Calculated properties

When an O atom (neighbours Ga at 1.82 Å (which has 4 O), Ga at 1.96 Å (3 O), In at 2.10 Å (5 O); 2.35 Å from the defect) at an O vacancy (charge 0; the missing O was bonded to 1 In and 2 Ga; nearest metals Ga at 1.5 Å, In at 1.9 Å, Ga at 2.4 Å, In at 3.2 Å and Ga at 3.6 Å) in amorphous indium-gallium oxide (1:2 In:Ga) (spectral broadening 1 eV, measured ZnO peak used as the energy calibration standard) is calculated with r²SCAN with half a core hole (remark: such values missed their lab check; a learned potential made the glass), the rising-edge energy at 0.25 Mb in the O K-edge absorption spectrum is 531.93 eV, the centroid energy of the O K-edge absorption spectrum between 528 and 548 eV is 538.75 eV, the E_peak (O K-edge XAS, peak 1 of 3) is 533.6 eV, the O K-edge absorption peak energy (2nd of 3 peaks) is 537.6 eV and the hν at O K-edge XAS peak 3 of 3 is 545.8 eV.
When an O atom (neighbours In at 2.07 Å (which has 5 O), In at 2.12 Å (6 O), In at 2.14 Å (6 O)) in amorphous phase of In-Ga-Zn-O with 10:1:1 cation stoichiometry (defect-free, melt-quenched sample 7, broadened by 1 eV, energy scale aligned to the experimental peak of ZnO) is calculated with LAK with a full core hole on r²SCAN geometries (remark: such values missed their lab check; a learned potential made the glass), the rising-edge energy at 0.25 Mb in the O K-edge absorption spectrum is 531.20 eV, the centroid energy of the O K-edge absorption spectrum between 528 and 548 eV is 538.27 eV, the E_peak (O K-edge XAS, peak 1 of 5) is 533.8 eV, the O K-edge absorption peak energy (2nd of 5 peaks) is 535.9 eV, the hν at O K-edge XAS peak 3 of 5 is 538.2 eV and the O K-edge NEXAFS peak position (4th of 5) is 541.1 eV.
We ran LAK with a full core hole on r²SCAN geometries on an O atom (neighbours Ga at 1.85 Å (which has 4 O), Ga at 1.87 Å (4 O), Ga at 1.91 Å (4 O)) in amorphous gallium-zinc oxide (5:1 Ga:Zn) (defect-free, melt-quenched sample 4, broadened by 1 eV, energy scale aligned to the experimental peak of ZnO) (remark: such values missed their lab check; a learned potential made the glass) and found that its rising-edge energy at 0.25 Mb in the O K-edge absorption spectrum is 533.16 eV, its centroid energy of the O K-edge absorption spectrum between 528 and 548 eV is 538.90 eV, its E_peak (O K-edge XAS, peak 1 of 2) is 534.7 eV and its O K-edge absorption peak energy (2nd of 2 peaks) is 547.2 eV.
We ran r²SCAN with a full core hole on an O atom (neighbours Zn at 1.98 Å (which has 4 O), Zn at 2.01 Å (4 O), Zn at 2.02 Å (4 O), Zn at 2.14 Å (4 O), Zn at 2.24 Å (4 O); 2.37 Å from the defect) at an O vacancy (charge +2; the missing O was bonded to 4 Zn; nearest metals Zn at 1.7 Å, Zn at 2.4 Å, Zn at 2.7 Å, Zn at 2.9 Å and In at 3.1 Å) in amorphous In-Zn oxide (In:Zn = 1:5) (1 eV broadening, energy scale calibrated to ZnO's measured peak) (remark: such values missed their lab check; a learned potential made the glass; includes a lasting rearrangement of the glass) and found that its rising-edge energy at 0.25 Mb in the O K-edge absorption spectrum is 532.21 eV, its centroid energy of the O K-edge absorption spectrum between 528 and 548 eV is 538.42 eV, its E_peak (O K-edge XAS, peak 1 of 2) is 534.2 eV and its O K-edge absorption peak energy (2nd of 2 peaks) is 545.2 eV.
When an O atom (neighbours In at 2.14 Å (which has 5 O), In at 2.18 Å (6 O), In at 2.18 Å (6 O), In at 2.37 Å (6 O); 3.35 Å from the defect) at an O vacancy (charge +2; the missing O was bonded to 2 In and 1 Zn; nearest metals Zn at 2.1 Å, In at 2.5 Å, In at 2.5 Å, Zn at 2.6 Å and In at 3.4 Å) in amorphous indium-zinc oxide (5:1 In:Zn) (spectral broadening 1 eV, measured ZnO peak used as the energy calibration standard) is calculated with r²SCAN with a full core hole (remark: such values missed their lab check; a learned potential made the glass), the rising-edge energy at 0.25 Mb in the O K-edge absorption spectrum is 531.44 eV, the centroid energy of the O K-edge absorption spectrum between 528 and 548 eV is 538.25 eV, the E_peak (O K-edge XAS, peak 1 of 3) is 533.0 eV, the O K-edge absorption peak energy (2nd of 3 peaks) is 537.0 eV and the hν at O K-edge XAS peak 3 of 3 is 546.2 eV.
We ran r²SCAN with a full core hole on an O atom (neighbours Ga at 1.83 Å (which has 4 O), Ga at 1.84 Å (4 O), Zn at 1.99 Å (4 O)) in amorphous phase of In-Ga-Zn-O with 1:3:6 cation stoichiometry (defect-free, melt-quenched sample 7, broadened by 1 eV, energy scale aligned to the experimental peak of ZnO) (remark: such values missed their lab check; a learned potential made the glass) and found that its rising-edge energy at 0.25 Mb in the O K-edge absorption spectrum is 532.59 eV, its centroid energy of the O K-edge absorption spectrum between 528 and 548 eV is 538.89 eV, its E_peak (O K-edge XAS, peak 1 of 2) is 535.1 eV and its O K-edge absorption peak energy (2nd of 2 peaks) is 538.4 eV.
When an O atom (neighbours In at 2.10 Å (which has 5 O), In at 2.11 Å (3 O), In at 2.29 Å (6 O); 2.41 Å from the defect) at an O vacancy (charge 0; the missing O was bonded to 4 In; nearest metals In at 1.7 Å, In at 2.4 Å, In at 2.5 Å, In at 2.8 Å and Zn at 3.7 Å) in amorphous indium-zinc oxide (2:1 In:Zn) (spectral broadening 1 eV, measured ZnO peak used as the energy calibration standard) is calculated with r²SCAN with half a core hole (remark: such values missed their lab check; a learned potential made the glass; includes a lasting rearrangement of the glass), the rising-edge energy at 0.25 Mb in the O K-edge absorption spectrum is 529.60 eV, the centroid energy of the O K-edge absorption spectrum between 528 and 548 eV is 537.74 eV, the E_peak (O K-edge XAS, peak 1 of 4) is 530.2 eV, the O K-edge absorption peak energy (2nd of 4 peaks) is 532.5 eV, the hν at O K-edge XAS peak 3 of 4 is 535.5 eV and the O K-edge NEXAFS peak position (4th of 4) is 542.9 eV.
When an O atom (neighbours In at 2.11 Å (which has 6 O), In at 2.16 Å (5 O), In at 2.17 Å (6 O), In at 2.37 Å (6 O)) in reduced-density amorphous InGaZnO₄ (ρ = 5.24 g cm⁻³) (defect-free, melt-quenched sample 8, broadened by 1 eV, energy scale aligned to the experimental peak of ZnO) is calculated with LAK with a full core hole on r²SCAN geometries (remark: such values missed their lab check; a learned potential made the glass), the rising-edge energy at 0.25 Mb in the O K-edge absorption spectrum is 531.51 eV, the centroid energy of the O K-edge absorption spectrum between 528 and 548 eV is 538.25 eV, the E_peak (O K-edge XAS, peak 1 of 3) is 533.5 eV, the O K-edge absorption peak energy (2nd of 3 peaks) is 539.3 eV and the hν at O K-edge XAS peak 3 of 3 is 545.8 eV.
When an O atom (neighbours Ga at 1.88 Å (which has 5 O), Zn at 2.04 Å (4 O), In at 2.18 Å (4 O), In at 2.25 Å (6 O); 2.43 Å from the defect) at an O vacancy (charge +2; the missing O was bonded to 2 In and 1 Zn; nearest metals In at 1.7 Å, In at 2.4 Å, Zn at 2.8 Å, Ga at 3.1 Å and Zn at 3.5 Å) in amorphous phase of In-Ga-Zn-O with 2:1:2 cation stoichiometry (spectral broadening 1 eV, measured ZnO peak used as the energy calibration standard) is calculated with LAK with a full core hole on r²SCAN geometries (remark: such values missed their lab check; a learned potential made the glass), the rising-edge energy at 0.25 Mb in the O K-edge absorption spectrum is 532.13 eV, the centroid energy of the O K-edge absorption spectrum between 528 and 548 eV is 538.23 eV, the E_peak (O K-edge XAS, peak 1 of 2) is 534.5 eV and the O K-edge absorption peak energy (2nd of 2 peaks) is 537.5 eV.
When an O atom (neighbours Ga at 1.80 Å (which has 4 O), Ga at 1.81 Å (4 O); 1.99 Å from the defect) at an O vacancy (charge 0; the missing O was bonded to 2 In and 1 Ga; nearest metals In at 1.7 Å, In at 1.7 Å, Ga at 2.6 Å, Ga at 3.1 Å and Ga at 3.3 Å) in amorphous indium-gallium oxide (2:1 In:Ga) (spectral broadening 1 eV, measured ZnO peak used as the energy calibration standard) is calculated with LAK with a full core hole on r²SCAN geometries (remark: such values missed their lab check; a learned potential made the glass; it may ionize in a larger cell), the rising-edge energy at 0.25 Mb in the O K-edge absorption spectrum is 531.70 eV, the centroid energy of the O K-edge absorption spectrum between 528 and 548 eV is 538.54 eV, the E_peak (O K-edge XAS, peak 1 of 2) is 534.6 eV and the O K-edge absorption peak energy (2nd of 2 peaks) is 544.7 eV.
When an O atom (neighbours Ga at 1.90 Å (which has 4 O), Zn at 2.20 Å (4 O), In at 2.24 Å (6 O), In at 2.25 Å (5 O)) in amorphous phase of In-Ga-Zn-O with 1:1:2 cation stoichiometry (defect-free, melt-quenched sample 7, broadened by 1 eV, energy scale aligned to the experimental peak of ZnO) is calculated with r²SCAN with a full core hole (remark: such values missed their lab check; a learned potential made the glass), the rising-edge energy at 0.25 Mb in the O K-edge absorption spectrum is 532.10 eV, the centroid energy of the O K-edge absorption spectrum between 528 and 548 eV is 538.23 eV, the E_peak (O K-edge XAS, peak 1 of 2) is 533.4 eV and the O K-edge absorption peak energy (2nd of 2 peaks) is 542.1 eV.
When a hydroxyl's O at interstitial H (charge +1) in amorphous phase of In-Ga-Zn-O with 1:4:1 cation stoichiometry is calculated with r²SCAN with half a core hole (remark: such values missed their lab check; a learned potential made the glass; some sites include a lasting rearrangement of the glass), the mean O K-edge leading-edge position at 0.25 Mb for the 6 sites with 1 In and 1 Ga in the first coordination shell (1 eV broadening, calibrated to the experimental ZnO peak position) is 533.77 eV, the mean O K-edge leading-edge position at 0.25 Mb for the 3 sites with 1 In and 2 Ga in the first coordination shell (1 eV broadening, calibrated to the experimental ZnO peak position) is 533.94 eV, the ⟨E_onset⟩ of the O K edge (mean of 4 sites coordinated to 1 In + 1 Ga + 1 Zn, σ_abs = 0.25 Mb, broadening 1 eV, aligned to exp. ZnO peak) is 533.97 eV, the 32-site mean of the normalised first moment M1/M0 of the O K-edge XAS (528–548 eV integration window, 1 eV broadening, calibrated against the measured ZnO peak) is 540.26 eV, the center of gravity of the O K-edge absorption spectrum between 528 and 548 eV (broadened by 1 eV, calibrated against the measured peak of ZnO, lowest of 32 sites) is 539.45 eV and the highest of 32 site-resolved oxygen K-edge absorption centroids (taken from 528 to 548 eV, spectra broadened by 1 eV and calibrated to the experimental ZnO peak) is 540.79 eV.
We ran LAK with a full core hole on r²SCAN geometries on an O atom (neighbours Ga at 1.88 Å (which has 4 O), Ga at 1.93 Å (5 O), Zn at 2.17 Å (5 O), In at 2.29 Å (6 O)) in amorphous phase of In-Ga-Zn-O with 2:3:1 cation stoichiometry (defect-free, melt-quenched sample 5, broadened by 1 eV, energy scale aligned to the experimental peak of ZnO) (remark: such values missed their lab check; a learned potential made the glass) and found that its rising-edge energy at 0.25 Mb in the O K-edge absorption spectrum is 532.32 eV, its centroid energy of the O K-edge absorption spectrum between 528 and 548 eV is 538.89 eV, its E_peak (O K-edge XAS, peak 1 of 3) is 535.0 eV, its O K-edge absorption peak energy (2nd of 3 peaks) is 538.2 eV and its hν at O K-edge XAS peak 3 of 3 is 545.2 eV.
We ran r²SCAN with a full core hole on an O atom (of a hydroxyl; neighbours Zn at 2.01 Å (which has 4 O), Zn at 2.06 Å (4 O), Zn at 2.10 Å (4 O); H at 0.968 Å; 0.97 Å from the defect) at interstitial H (charge +1; as a hydroxyl; nearest metals Zn at 2.6 Å, Zn at 2.6 Å, Zn at 2.7 Å, Zn at 3.1 Å and Ga at 3.4 Å) in amorphous gallium-zinc oxide (1:5 Ga:Zn) (spectral broadening 1 eV, measured ZnO peak used as the energy calibration standard) (remark: such values missed their lab check; a learned potential made the glass; includes a lasting rearrangement of the glass) and found that its rising-edge energy at 0.25 Mb in the O K-edge absorption spectrum is 533.69 eV, its centroid energy of the O K-edge absorption spectrum between 528 and 548 eV is 539.58 eV, its E_peak (O K-edge XAS, peak 1 of 3) is 535.7 eV, its O K-edge absorption peak energy (2nd of 3 peaks) is 538.8 eV and its hν at O K-edge XAS peak 3 of 3 is 544.4 eV.
When an O atom (neighbours Ga at 1.94 Å (which has 5 O), Ga at 1.95 Å (5 O), In at 2.19 Å (6 O), In at 2.41 Å (5 O)) in amorphous In-Ga oxide (In:Ga = 1:5) (defect-free, quenched sample 1, 1 eV broadening, energy scale calibrated to ZnO's measured peak) is calculated with r²SCAN with half a core hole (remark: such values missed their lab check; a learned potential made the glass), the rising-edge energy at 0.25 Mb in the O K-edge absorption spectrum is 532.02 eV, the centroid energy of the O K-edge absorption spectrum between 528 and 548 eV is 539.01 eV, the E_peak (O K-edge XAS, peak 1 of 2) is 534.4 eV and the O K-edge absorption peak energy (2nd of 2 peaks) is 541.6 eV.
When an O atom (neighbours Ga at 1.83 Å (which has 4 O), Ga at 1.89 Å (5 O), Ga at 2.01 Å (6 O)) in amorphous Ga2O3 (defect-free, quenched sample 6, 1 eV broadening, energy scale calibrated to ZnO's measured peak) is calculated with r²SCAN with a full core hole (remark: such values missed their lab check; a learned potential made the glass), the rising-edge energy at 0.25 Mb in the O K-edge absorption spectrum is 532.82 eV, the centroid energy of the O K-edge absorption spectrum between 528 and 548 eV is 538.85 eV, the E_peak (O K-edge XAS, peak 1 of 2) is 536.0 eV and the O K-edge absorption peak energy (2nd of 2 peaks) is 539.5 eV.